tetragonal Cu1 Hf1 Ru1 Si2 in No. 119, (001) in-plane biaxial strain of +0.75%
functional: DFT (r2SCAN)
unit-cell parameter a: 3.773 angstrom
unit-cell parameter c: 10.27 angstrom
theoretical density: 9.073 g cm⁻³
average nearest-neighbor distance: 2.442 angstrom
shortest Hf–neighbor distance in the first coordination shell: 2.904 angstrom
longest Hf–X distance (X = first-shell neighbor): 3.185 angstrom

tetragonal Al1 B1 N2 in No. 115
functional: DFT (LDA)
atomic volume: 8 Å^3/atom